Computed values

Si on the Ru sublattice in an amorphous Al2O3 stack with Ru(0001) electrodes on both sides, electrode termination layer at interface 1, bonded to 1 O and 9 Ru atoms, sheet density 10.5×10¹³/cm²; DFT-r2SCAN (remark: one site in one model; only its sign was checked against measurements); electron Schottky barrier shift (positive if the effective work function rises) -0.10 eV